Calculations on Al substituting for Zn in MgCdZn2S4 (space group I-42m) (1 in 8) with GGA-PBEsol yield a ΔE_sub of 0.73 eV. With HLE17, we obtain for orthorhombic La3Y2Bi4Sb (space group Imm2) a theoretical band gap Eg of 0.34 eV. Calculations on a (10-10) film of MgSc3In2 (about 9 Å thick ({211} on the underlying cubic axes)) with GGA-PBEsol yield a theoretical band gap Eg of 0.00 eV. Calculations on rhombohedral CoPd2Ni4 (space group R3m) with optPBE-vdW yield an electronic DOS in a window of about ±0.2 eV centered on the Fermi energy of 1.450 states/eV per atom, an electron spin polarization in an energy window around EF of -73.66 % and a largest local magnetic moment (spin contribution) of 1.766 μ_B. Calculations on monoclinic BaSr2Te2S (space group C2/c) with GGA-PBEsol yield a hole eff. mass (directional harmonic avg.) of 0.390 m_e, an arithmetic mean of the Voigt and Reuss shear moduli of 22.66 GPa, a Young's modulus (Voigt–Reuss–Hill average) of 56.71 GPa, a highest zone-center phonon frequency of the computed cell of 209.4 cm⁻¹, an energy relative to the composition-weighted average of BaSr2S3 and BaSr2Te3 in their C2/c forms of 41.31 meV per atom and a Voigt-Reuss-Hill Poisson ratio ν_VRH of 0.251. Calculations on a neutral Mo-on-Co antisite defect (MoCo) (site 2 of 2) in orthorhombic Mo2Ru3Co3 (space group Amm2) (periodic cell with 32 atoms) with GGA-PBEsol yield an electronic DOS in a window of about ±0.4 eV centered on the Fermi energy of 0.953 states/eV per atom. Calculations on Cr substituting for Hg in cinnabar (HgS) (space group P3221) (1 in 12) with PET-OMat-S (machine-learned potential) (remark: doubtful: it includes the strain energy of another functional's geometry) yield a ΔE_sub of 0.08 eV. Calculations on the tetragonal RuRh2(001) surface (space group I4/mmm) (slab thickness = 5.7 Å) with DFT-LDA yield a theoretical band gap Eg of 0.00 eV. With GGA-PBEsol, we obtain for a (100)-cut slab of Ca3Mg2Zn2 (~11 Å thick, indexed on the ordered crystal's axes, outermost Mg replaced by In) an electronic DOS in a window of about ±0.2 eV centered on the Fermi energy of 0.867 states/eV per atom. With HSE, we obtain for Pt-site Lu (LuPt) in cubic PtAg3 (space group Pm-3m) (substitution level 1/8) an electronic DOS in a window of about ±0.4 eV centered on the Fermi energy of 0.238 states/eV per atom. With HSE, we obtain for the tetragonal CaPb(110) surface (space group P4/mmm) (slab thickness = 20.1 Å) a theoretical band gap Eg of 0.00 eV. Calculations on the (100) surface of BaSrZnP2 (space group Cmc21) (8.5 Å film) with DFT-LDA yield a valence band maximum below the vacuum level of 3.01 eV. With HSE03, we obtain for Na-site Mg (MgNa) (5-fold site) in triclinic Na2MnP2O7 (space group P-1) (substitution level 1/8) a theoretical largest energy gap near the Fermi level of 3.728 eV, a theoretical energy separation between the highest filled and lowest empty states of 0.535 eV, a total spin magnetic moment of the cell of 19 μ_B and a largest local magnetic moment (spin contribution) of 4.466 μ_B. With GGA-PBEsol, we obtain for the (100) surface of Ti4Mo (space group I4/m) (7.2 Å film) an E_surf of 2.43 J/m^2. Calculations on tetragonal PuSF (space group P4/nmm) with GGA-PBEsol yield a volume of 19.1 Å3/atom. With LDA (VWN), we obtain for the hexagonal TaNi3(0001) surface (space group P63/mmc) (slab thickness = 8.5 Å) an electronic DOS in a window of about ±0.2 eV centered on the Fermi energy of 0.671 states/eV per atom.